Computed values

Within r²SCAN, NaSmTe2 [R-3m] is found to have a cell volume per atom of 33 Å³ per atom.
ZnRu2V [P4/mmm] was studied in PBEsol, where its cell volume per atom equals 13 Å³ per atom.
Within PBEsol, AgKCsF5 [Pmm2] (superlattice, 2/2 stacking) is found to have a cell volume per atom of 20 Å³ per atom.
ruthenium dinitride [Pnnm] was studied in r²SCAN, where its cell volume per atom equals 9 Å³ per atom.